Simulation summary

crystal; symmetry; case; method; on-site IFC of Co (isotropic) [eV/Å²]
BN; F-43m; Co on B's site, charge -1, 3 unpaired electrons; HSE06; 32.5